compound, space group, case, theory, remark, result
low-density a-InGaZnO4 (ρ = 5.24 g/cm³), -, "O atom (neighbours Zn at 1.98 Å (which has 4 O), Zn at 1.99 Å (4 O), In at 2.20 Å (3 O), In at 2.30 Å (6 O); 5.43 Å from the defect) at an O vacancy holding one H (charge 0; as H on metal; the missing O was bonded to 2 Ga and 1 Zn; nearest metals Zn at 1.8 Å, Ga at 2.0 Å, Ga at 2.8 Å, Ga at 3.7 Å and Ga at 4.0 Å)", HSE06 on r2SCAN geometries, not checked against measurements; a learned potential made the glass; this form is never the stable one in HSE06, ¹⁷O isotropic hyperfine coupling constant -80.0 MHz; principal ¹⁷O HFCC (smallest in magnitude) -68.0 MHz; principal ¹⁷O HFCC (middle in magnitude) -69.0 MHz; oxygen-17 principal hyperfine parameter A of largest magnitude -103 MHz
wurtzite AlN, -, "Ti replacing Al paired with Sc replacing Al (Ti_Al–Sc_Al), charge -1, spin 1, about Cs symmetry, nucleus: Al with 4 N at 1.84 to 1.90 Å, 3.18 Å from the atom with the most spin, mean of 2 alike", HSE06 hybrid DFT, the isotropic part lacks core polarization, smallest-magnitude principal component of A(²⁷Al) 9.07 MHz; principal ²⁷Al hyperfine coupling of second-largest magnitude 9.59 MHz; largest-magnitude principal value of the ²⁷Al hyperfine tensor 11.6 MHz
Ir(CH2CHCH2)3(ads) on NH-precovered Ir(111) with a NH areal density of 3.7 × 10^14 cm⁻², -, 1.61 nm² cell, RPBE//rev-vdW-DF2, the same calculation in rev-vdW-DF2 missed its lab check on clean surfaces; the layer rearranges into a lower form than its reference; the search may have missed a lower arrangement of the layer, adsorbate binding energy (negative = attractive) 0.81 eV
oxidation of the Si–Ge bond in SiGe (modeled by the cluster SiH3-GeH3) by H2O2 combined with HF in aqueous solution, -, "3 further explicit waters, etchant at 1 mol/L, its parts already together, multistep oxidation", ωB97M-V/SMD//B3LYP-D4, this method missed its lab check, "ΔGRC relative to isolated reactants (T = 25 °C) 23.8 kJ/mol; G_rel of the intermediate (adduct, 25 °C, separated reactants as reference) 106.6 kJ/mol; ΔG of the second saddle point relative to separated reactants, Ge-O bond formation, Si-Ge and O-O bond rupture, 2 H transfers, 25 °C 130.7 kJ/mol; ΔGPC relative to isolated reactants (T = 25 °C) -410.6 kJ/mol"
Zn4SeS3, "P-43m, No. 215", "P replacing S (P_S), an ordered alloy", r2SCAN meta-GGA, this charge state isn't settled, Bader charge of the P atom in charge state +1 -0.57 e
α-cristobalite SiO2(101) with 4.9 single silanols per nm², -, "S atom (in HMnS; bonded to H and Mn; accepting an H bond from O) of the adsorbed product of the step O-Mn(EtCp)* + H2S → O-Mn(SH)* + EtCpH (earlier: Mn(EtCp)2 binds at O-H and loses EtCp as EtCpH), coverage 0.61 per nm²", r2SCAN ΔSCF on r2SCAN+rVV10 geometries, "its lab check passed, but had no case like this; the product may have lower forms", "S 2p3/2 core ionization energy (relative to the vacuum level of the surface with no adsorbate, calibrated using one experimental peak) 167.36 eV"
amorphous GaZnO_x (Ga/Zn = 2/1), -, "O atom (bonded to 3 Ga and 1 Zn; 2.40 Å from the defect) at an O vacancy with one H 3.0 Å away (charge -1; as H on metal; the missing O was bonded to 2 Ga and 2 Zn; the metals nearest to the vacant site are Ga at 1.1 Å, Ga at 1.7 Å, Zn at 2.5 Å, Ga at 3.2 Å and Zn at 3.4 Å)", LAK on r2SCAN geometries, such values missed their lab check; a learned potential made the glass; metals trap two of the electrons; includes a lasting rearrangement of the glass, ¹⁷O quadrupole coupling constant (C_Q) 2.40 MHz
a shorted capacitor of wurtzite Zn0.67Mg0.33O (0001) between Si-ended NiSi2(111) electrodes, -, "8 cation planes thick, ordered alloy with zigzag chains of the rarer cation, fluorite-type NiSi2 strained to fit the film, abrupt single-domain model, at the interface that the polarization points toward", r2SCAN+rVV10, not checked against measurements; the film reconstructed here, interfacial separation (outermost film cations to first electrode plane) 2.22 Å; Δz_buckling (first electrode layer) 0.25 Å; Bader charge per unit area of the electrode half nearer the interface -1.18 e/nm²; mean Bader charge q_Bader of the film's outermost O -1.42 e; z(outermost O) − z(outermost cations) in the film (z pointing outward) 0.36 Å
gaseous TiF2(NH3), -, name: amminedifluorotitanium, binary-encounter-Bethe (BEB) theory on G0W0 levels//ωB97X-D3(BJ), not checked against measurements, electron-impact TICS at 8 eV 0.259 Å²; electron-impact TICS at 10 eV 0.605 Å²; electron-impact TICS at 12 eV 0.897 Å²; electron-impact TICS at 15 eV 1.61 Å²; electron-impact TICS at 20 eV 3.35 Å²; electron-impact TICS at 30 eV 6.06 Å²
zinc-blende GaSb, -, "H replacing Sb (H_Sb), neutral, H relaxed off the site, like an interstitial beside a vacancy, 1e20 defects/cm³", r2SCAN + T-matrix and Boltzmann transport, "this method missed its lab check; rough, as an atom is too loosely held to be harmonic", ⟨τph-def⁻¹⟩ at 0.5 THz 1.2 ns⁻¹; ⟨τph-def⁻¹⟩ at 1 THz 44 ns⁻¹; ⟨τph-def⁻¹⟩ at 1.5 THz 94 ns⁻¹; ⟨τph-def⁻¹⟩ at 2 THz 100 ns⁻¹; ⟨τph-def⁻¹⟩ at 3 THz 180 ns⁻¹
"OH-covered monoclinic HfO2(-111) (2.3 terminal OH nm⁻², 2.3 bridging OH nm⁻²)", -, "band of the Al-O stretch of O bonded to Al and two Hf (mixed with the skeletal bend at Hf bonded to C and six O; one mode per cell) at the reacting site after the step O-H* + AlMe3 → O-AlMe2* + CH4, 1.3 nm² cell", r2SCAN+rVV10, such values missed their lab check in r2SCAN+rVV10; the product may have lower forms, harmonic frequency 803 1/cm; harmonic band position after H → D exchange 807 1/cm
cubic BAs, "F-43m, No. 216", "diffusion of interstitial Ta, path: the lowest for long-range travel, charge +1", DFT (PBEsol), not checked against measurements, "migration barrier Em 2.98 eV; ΔVm (> 0 if the migration barrier rises under compression) 2.3 Å3; dE_m/dε for in-plane biaxial strain, (001) plane (ε > 0 in tension, min. over orientations) -118 meV/%; biaxial strain sensitivity of the activation energy for migration, (001) plane, tension positive, signed maximum over orientations 116 meV/%; lower limit over orientations of the slope of hopping barrier versus tensile strain, uniaxial loading along [110] -123 meV/%; highest change in migration barrier per unit tensile strain over all orientations, uniaxial stress along [110] 80 meV/%"
reaction Ni(Cp)* → Ni* + (Cp)* on Al-terminated NiAl(100), -, -, optB88-vdW//rev-vdW-DF2, the same calculation in rev-vdW-DF2 missed its lab check; a much lower path may exist; the saddle is mainly another motion than the bond's breaking, transition-state energy relative to the adsorbed reactant 0.91 eV
"initially bare Rh(111), after adsorbing 4.0 Cl per nm²", -, "reaction 1/2 Cl2(g) → Cl(surface), 0.75 nm² cell", rev-vdW-DF2//r2SCAN+rVV10, r2SCAN+rVV10 missed its lab check; r2SCAN+rVV10's magnetism here may be an artefact, average ΔE of reaction over the coverage range from zero to the present coverage -2.14 eV; average reaction energy from 1.3 per nm² to this coverage -2.13 eV
amorphous In-Ga-Zn-O (In:Ga:Zn = 1:3:2), -, "In atom (bonded to 6 O at 2.10 to 2.38 Å), defect-free, quenched sample 8", HSE06 on r2SCAN geometries, "such values missed their lab check, which had only other elements; a learned potential made the glass", ¹¹⁵In C_Q -156 MHz
perovskite CaTiO3 with 2 Sr for Ca and 2 Zr for Ti in 8 formula units, -, "one quasi-random cell, stress-free, space group Cc, pseudocubic axes a ≤ b ≤ c", DFT-LDA, not checked against measurements, unit-cell edge length a 3.830 Å; unit-cell dimension b 3.830 Å; lattice parameter c 3.889 Å; V/f.u. 57.04 Å3